Calculations on orthorhombic CsGaTeSe in Immm, orthorhombic with DFT-r2SCAN yield a net moment of 0.00 μB per atom. Calculations on tetragonal MnFeSn4 in P4/nbm, tetragonal with DFT-r2SCAN yield a net moment of 0.00 μB per atom. With DFT-HSE06, we obtain for monoclinic Pb2Lu2O5 in P2_1/m, monoclinic a net moment of 0.00 μB per atom. With r2SCAN+U, we obtain for orthorhombic MnHfO3 in Ibca, orthorhombic a net moment of 0.00 μB per atom. With DFT-r2SCAN, we obtain for monoclinic Y5Mo2O12 in C2/m, monoclinic a net moment of 0.05 μB per atom. Calculations on Fe2RhCl6 in Pnnm with r2SCAN+rVV10 yield a net moment of 0.00 μB per atom. Calculations on La2PH3 in P-3m1 with r2SCANh yield a net moment of 0.00 μB per atom. With DFT-r2SCAN, we obtain for trigonal bismuth trifluoride (BiF3) in P-3m1, trigonal a net moment of 0.00 μB per atom. Calculations on monoclinic NaAgAl2S4 in Pc, monoclinic with HSEsol yield a net moment of 0.00 μB per atom. Calculations on indium antimonide-I with DFT-PBE yield a net moment of 0.00 μB per atom. With r2SCAN+U, we obtain for orthorhombic CrRuO4 in Cmmm, orthorhombic a net moment of 0.03 μB per atom. With DFT-r2SCAN, we obtain for Li2MnS2 in I212121 a net moment of 0.00 μB per atom. With DFT-PBE, we obtain for t-lithium iron(III) oxide in Pna2_1, orthorhombic a net moment of 0.00 μB per atom. With DFT-PBE, we obtain for SbOF in P213 a net moment of 0.00 μB per atom. Calculations on tetragonal TiTaTc in I4mm, tetragonal with DFT-r2SCAN yield a net moment of 0.00 μB per atom. Calculations on monoclinic Ho2NiPt7 in Pm, monoclinic with DFT-r2SCAN (remark: 4f moments left out) yield a net moment of 0.00 μB per atom. Calculations on tetragonal K2TiTeO6 in P4mm, tetragonal with DFT-HSE06 yield a net moment of 0.00 μB per atom. With DFT-r2SCAN, we obtain for orthorhombic lithium cyanide (LiCN) in Pnma, orthorhombic a net moment of 0.00 μB per atom. Calculations on tetragonal LiSmSb2 in I4/mmm, tetragonal with DFT-r2SCAN (remark: 4f moments left out) yield a net moment of 0.00 μB per atom. With r2SCAN+D4, we obtain for tetragonal PCl4 in P-42_1m, tetragonal a net moment of 0.00 μB per atom. Calculations on Zn3NiO4 in Pm-3m with DFT-PBE yield a net moment of 0.00 μB per atom. With DFT-r2SCAN, we obtain for orthorhombic Li4CoN2 in Pmm2, orthorhombic a net moment of 0.00 μB per atom. Calculations on tetragonal LaAu2ZnSi in I4mm, tetragonal with DFT-r2SCAN yield a net moment of 0.00 μB per atom. With DFT-r2SCAN, we obtain for hexagonal InTaSe2 in P-6m2, hexagonal a net moment of 0.00 μB per atom.